Simulation summary

r2SCAN meta-GGA gives AlCu8Ni3Mn4 in P4/mmm (remark: the magnetic order is undecided) a magnetic moment of 0.0 μB/atom. r²SCAN+rVV10 predicts that Nb2Te5 in Pnma has a magnetic moment of 0.0 μB/atom. r²SCAN+rVV10 predicts that ZrYAsS5 in P63mc has a magnetic moment of 0.0 μB/atom. r2SCAN meta-GGA gives WVLiO6 in Cm a magnetic moment of 0.0 μB/atom. r²SCAN+rVV10 gives Sn7GaNa in P31 a magnetic moment of 0.0 μB/atom. r²SCAN+rVV10 gives β-HgS in F-43m a magnetic moment of 0.0 μB/atom. HSE06 hybrid DFT gives Fe3IrO6 in Ia-3 a magnetic moment of 0.0 μB/atom. r2SCAN meta-GGA gives Dy2Eu3Si3 in P63/mcm (remark: 4f moments left out; the magnetic order is undecided) a magnetic moment of 0.0 μB/atom. GGA-PBEsol predicts that IrV2B in Cmcm has a magnetic moment of 0.0 μB/atom. r2SCAN meta-GGA gives YScO4 in Imma a magnetic moment of 0.0 μB/atom. r2SCAN meta-GGA predicts that TiPd6KS8 in Pm-3 has a magnetic moment of 0.0 μB/atom. r2SCAN meta-GGA predicts that NbScN2 in P63/mmc has a magnetic moment of 0.0 μB/atom. r2SCAN meta-GGA predicts that ordered CdCr2Te0.5S3.5 in R3m has a magnetic moment of 0.9 μB/atom. r2SCAN meta-GGA gives Rh4O3 in R-3m a magnetic moment of 0.0 μB/atom. r2SCAN meta-GGA gives Mn2CoZn in Fm-3m a magnetic moment of 2.1 μB/atom. r²SCAN+rVV10 gives PbO in Ibam a magnetic moment of 0.0 μB/atom. r²SCAN+U gives V3O4 in Fmmm a magnetic moment of 0.0 μB/atom. LAK gives Zn3Si7P6 in P-42m a magnetic moment of 0.0 μB/atom. r²SCAN+rVV10 predicts that WCu4Se5 in P2/c (remark: the magnetic order is undecided) has a magnetic moment of 0.0 μB/atom. r2SCAN meta-GGA gives Cs9C2N2I7 in P2/m a magnetic moment of 0.0 μB/atom. r2SCAN meta-GGA gives V2La2Ge3 in Cmcm a magnetic moment of 0.0 μB/atom. r2SCAN meta-GGA gives CoMn2 in Imma a magnetic moment of 1.7 μB/atom. r2SCAN meta-GGA gives Ti4O3N2 in P4/nmm a magnetic moment of 0.0 μB/atom. r2SCAN meta-GGA predicts that Na8GeO3N2 in P1 has a magnetic moment of 0.0 μB/atom. r²SCAN+U predicts that Fe2VO5 in P21/c has a magnetic moment of 0.0 μB/atom. r2SCAN meta-GGA gives VZr2SrN5 in Cmc21 a magnetic moment of 0.0 μB/atom. r2SCAN meta-GGA gives InPtHf in F-43m (remark: the magnetic order is undecided) a magnetic moment of 0.2 μB/atom. r²SCAN+rVV10 gives SnCr2 in P4/nmm a magnetic moment of 0.0 μB/atom. r2SCAN meta-GGA predicts that U2Co3Al in R-3m has a magnetic moment of 0.5 μB/atom. r2SCAN meta-GGA gives MgHfAl in P-31m a magnetic moment of 0.0 μB/atom. r2SCAN meta-GGA gives Fe7Mn6Ho3B2 in P6/mmm (remark: 4f moments left out; the magnetic order is undecided) a magnetic moment of 1.9 μB/atom. r²SCAN+rVV10 predicts that cubic NiSe2 has a magnetic moment of 0.0 μB/atom.